| Compound | Space group | Case | Theory | Remark | Result |
|---|---|---|---|---|---|
| aqueous Si-N bond scission in SiF3-NHSiH3 (a cluster representing silicon nitride) by H3PO4 in the presence of H3O⁺ | - | 3 further explicit waters, etchant at 1 mol/L, its parts already together, associative path | LC-ωPBE-D3(BJ)/SMD//B3LYP-D4 | this method missed its lab check | free energy of the fourth transition state (Si–N bond breaking with hydrogen transfer) with respect to the isolated reactants at 25 °C 22.5 kJ/mol; Gibbs free energy of the product complex relative to the separated reactants at 25 °C -36.9 kJ/mol |
| bulk InAs (F-43m) in which 1.56% of the indium sites are occupied by mercury (impurity density 2.8×10²⁰ cm⁻³) | - | periodic array of neutral dopants, at the undoped r2SCAN+rVV10 lattice, no spin-orbit coupling | r²SCAN | the same calculation in HSE06 missed its lab check | calculated carrier-induced bandgap shift at matched hole density (undoped host, uniform neutralising background) 0.005 eV; absorption-edge upshift ΔE (undoped host + jellium, same hole concentration p) 0.252 eV; optical mass m_opt with the acceptors replaced by host atoms and jellium at the same hole count 0.470 m_0; unscreened plasma energy Ep of the host crystal with the same hole density compensated by jellium instead of dopant ions 0.903 eV |
| Cu (copper) | Fm-3m, cubic | cobalt as a solute on the (111) face, unreconstructed, with the A step (close-packed, with a square microfacet), on the vicinal (557) surface with terraces 12.4 Å wide, one Co per 7.6 Å of step | GGA-PBEsol | the same calculation in r2SCAN+rVV10 missed its lab check | terrace-to-step segregation energy (lowest-energy site on each, positive for enrichment at steps) 0.06 eV; change in step energy per unit length on moving Co from the terrace to the step -8 meV/Å; log10 of the step-to-terrace site occupancy ratio (most stable site of each, dilute Boltzmann estimate at 25 °C) 1.0; log10 of the step-to-terrace site occupancy ratio (most stable site of each, dilute Boltzmann estimate at 200 °C) 0.6; log10 of the step-to-terrace site occupancy ratio (most stable site of each, dilute Boltzmann estimate at 400 °C) 0.5 |
| Cl in place of Cu at the Σ = 5 (310) symmetric tilt grain boundary (tilt axis [001]) in θ-CuAl2 | - | one solute atom per 0.91 nm² | r²SCAN | not checked against measurements | free-surface segregation energy from its most stable form, off the lattice sites beside an empty Cu site, in bulk CuAl2 (negative if bound) (solute at its most stable site on either fracture surface) -4.02 eV |
| a-In–Ga–Zn–O with cation ratio In:Ga:Zn = 1:3:2 | - | O atom (bonded to 1 In and 2 Ga; 3.74 Å from the defect) (the higher in shift of 2 such) at interstitial H (charge +1; as a hydroxyl; nearest metals Ga at 2.4 Å, In at 2.5 Å, In at 2.5 Å, Zn at 2.7 Å and Ga at 2.9 Å) | r²SCAN | not checked against measurements; a learned potential made the glass; without the cell's charged background, about 0.2 eV higher per unit of positive charge; with the core hole its sign may differ | O 1s binding energy shift in the initial-state approximation, relative to the O mean in the pristine film 0.51 eV; defect-induced initial-state shift in the O 1s binding energy of the same atom 0.19 eV |
| a-In-Zn-O (cation ratio In:Zn = 2:1) | - | O atom (neighbours In at 2.10 Å (which has 5 O), In at 2.15 Å (3 O), In at 2.20 Å (6 O); 3.15 Å from the defect) at an O vacancy (charge 0; the missing O was bonded to 3 In; nearest metals In at 1.6 Å, In at 2.0 Å, In at 2.4 Å, Zn at 3.1 Å and In at 3.5 Å), 1 eV broadening, energy scale calibrated to ZnO's measured peak | r²SCAN with half a core hole | not checked against measurements; a learned potential made the glass | O K-edge XANES peak height (absolute cross section, peak 1 of 2) 1.11 Mb; peak absorption cross section at the oxygen K edge (2nd peak out of 2) 0.79 Mb |
| Si (silicon) | Fd-3m, cubic | interstitial Ta at the full screw dislocation core, Burgers vector 1/2⟨110⟩, line along ⟨110⟩, core structure: glide set, reconstructed with a double period, one defect per 15.4 Å of line | r²SCAN | - | distance between tantalum and its closest atom in the bulk, charge 0 2.45 angstrom; Löwdin partial charge of Ta in the bulk for the 0 charge state 0.03 e; Hirshfeld-projected atomic moment of tantalum in the bulk for defect charge 0 0.33 μB; defect-induced volume change upon relaxation in the bulk, charge 0 6.5 Å3 |
| 4H-SiC | P63mc | Al on Si's site next to Be on Si's site, 4H polytype, charge 0, spin 1/2, on the hexagonal site of Si and the quasi-cubic site of Si, about Cs symmetry, nucleus: Al with 4 C at 1.95 to 2.08 Å, part of the defect, 4.46 Å from the atom with the most spin | HSE06 | the ground state is unsure; may be spin-contaminated; the isotropic part lacks core polarization | ²⁷Al isotropic hyperfine coupling constant 23.3 MHz; ²⁷Al dipolar hyperfine coupling b (A∥ = a_iso + 2b) -8.02 MHz |